Simulation summary

C on O's site with added H near the interface of amorphous SiO2 on amorphous InGaZnO4 (model 2), 3.4 Å into the amorphous InGaZnO4 from interface 2 by HSE (remark: one site in one model; a metastable level; the glass itself may hold the carrier; this method missed its lab check) -> 0/-1 trap level above the valence band edge of amorphous InGaZnO4 1.82 eV
Ga vacancy close to the interface between an amorphous HfO2 layer and the amorphous InGaZnO4 beneath it, in the amorphous InGaZnO4, 1.0 Å away from interface 1 by HISS (remark: one site in one model; a metastable level in HSE06; the defect moves or rebonds away from this site; the same calculation in HSE06 missed its lab check) -> -2/-3 trap level above the valence band edge of amorphous InGaZnO4 2.36 eV
Al_Ga with added F near the a-Al2O3/a-InGaZnO4 interface, in the amorphous InGaZnO4, 2.2 Å away from interface 1 by TASK (remark: one site in one model; one charge is only metastable; the glass itself may hold the carrier; involves a charge at which the stack's own anions bond to each other; an unsure charge correction; the same calculation in HSE06 missed its lab check) -> +1/-1 trap level above the valence band edge of amorphous InGaZnO4 -0.27 eV